Simulation summary

An O atom (neighbours Zn at 1.97 Å (which has 5 O), In at 2.06 Å (5 O), In at 2.06 Å (5 O)) in a-InGaZnO4 (low density, 5.24 g/cc) (quenched, defect-free, sample ID 2, 1 eV broadening applied, energy calibrant: measured ZnO peak) was studied in r2SCAN with a full core hole (remark: not checked against measurements; a learned potential made the glass), where its O K-edge XANES peak height (absolute cross section, peak 1 of 5) equals 0.77 Mb, its O K-edge XAS peak cross-section (peak 2 of 5) equals 0.76 Mb, its maximum cross-section of the 3rd of 5 peaks in the O K-edge absorption spectrum equals 0.75 Mb, its σ_peak (O K-edge, peak 4 of 5) equals 0.61 Mb and its σ_peak (O K-edge, peak 5 of 5) equals 0.38 Mb.